## Au2GaSi2 in P21/m, spin-restricted
r²SCAN results
average volume per atom: 19.1 Å^3/atom

## Mg4Ni2O8Ru in Pmmn
r2SCAN+U results
K0: 155 GPa

## ThFeSi3 in I4mm
r²SCAN results
elastic shear modulus: 79 GPa
Young's modulus of elasticity: 199 GPa

## TiNiSn in P63mc, (10-12) surface, no spin
r²SCAN results
remark: may be polar
E_surf: 1.96 J/m2

## CaNb16O40 in I4/mmm
r²SCAN results
calculated VBM–CBM gap: 0.00 eV

## BGaO5Si in P21/c
r²SCAN results
average volume per atom: 12.0 Å^3/atom

## Ga2La3P in Cmmm
SCAN results
average volume per atom: 28.5 Å^3/atom

## BiMoO4 in C2/c
r2SCAN+rVV10 results
total magnetic moment per atom: 0.15 Bohr magnetons per atom

## BaY2S4 in P-4m2, (113) surface
r2SCAN+rVV10 results
E_surf: 0.81 J/m2

## MgV2Se4 in I-4m2
r2SCAN+rVV10 results
largest site-resolved magnetic moment: 1.88 μ_B
saturation magnetization: 0.30 T

## Cu2O3Pb in Cmme
HSE06 results
calculated direct band gap: 2.68 eV

## AlC2Mn3 in P63/mmc
r²SCAN results
total magnetic moment per atom: 0.00 Bohr magnetons per atom

## (310)-oriented B2Fe3Ir5 surface in P4/mbm
r²SCAN results
E_surf: 2.22 J/m2

## GaO8TaTi2 in P2/c
r2SCANh results
E_form: -3.03 eV per atom

## HfMoO4 in P21/c
r2SCAN+U results
calculated VBM–CBM gap: 1.17 eV

## BaTi2Se5 in R3m
r²SCAN results
average volume per atom: 25.1 Å^3/atom

## OScZn in P4/mmm
r²SCAN results
calculated VBM–CBM gap: 0.00 eV

## AlB3MnO7 in Cmme, double counting: following, bands: pbesol, kelvin: 600
PBEsol+DMFT at 600 K results
smaller of the magnetic-ion shares of the valence and conduction band edge states in DMFT, taken as 0 when no gap exists or a wide band sets it: 29 %

## InS2Sc in R-3m
HSE06 results
calculated direct band gap: 2.12 eV

## CO4Ti in Pnma
r2SCAN+rVV10 results
average volume per atom: 11.0 Å^3/atom

## GeNbO in C2
r²SCAN results
remark: the magnetic order is undecided
total magnetic moment per atom: 0.02 Bohr magnetons per atom

## Mg2SiTe4 in P-42c
r2SCAN+rVV10 results
density ρ: 3.52 g/cc
cohesive energy Ec: 3.13 eV per atom

## MnMo3N2 in Imm2
r²SCAN results
E_form: -0.32 eV per atom

## MgBeAlNbN4 in Pc
r²SCAN results
K0: 169 GPa